r2SCAN run on Ca4Al2Sb2Se3 (P63/mmc, no. 194) finished: bulk modulus B0 = 51 GPa
r2SCAN+U run on MoO3 (R3c) finished: bulk modulus B0 = 38 GPa
r2SCAN+rVV10 run on CaPbMgI6 (P312, no. 149) finished: bulk modulus B0 = 15 GPa
r2SCAN run on Ag2Hg2In (P-3m1, no. 164) finished: bulk modulus B0 = 56 GPa
r2SCAN run on MoNi3 (Pmmn, no. 59) finished: bulk modulus B0 = 256 GPa
PBEsol run on LaPt3Be2 (P6/mmm, no. 191) finished: bulk modulus B0 = 170 GPa
r2SCAN run on MgBe2Te3 (Cmc21, no. 36) finished: bulk modulus B0 = 51 GPa
r2SCAN+U run on Ba2NiTiO6 (P-3m1) finished: bulk modulus B0 = 87 GPa
r2SCAN run on BaCa9Ir20 (P-3m1) finished: bulk modulus B0 = 178 GPa
r2SCAN+rVV10 run on Na2LiBiO4 (P42/mnm, no. 136) finished: bulk modulus B0 = 79 GPa
r2SCAN+U run on Ag6CuMn5F36 (P-1) finished: bulk modulus B0 = 33 GPa
r2SCAN+rVV10 run on MnIn18Ga17As35Se (Pm) finished: bulk modulus B0 = 65 GPa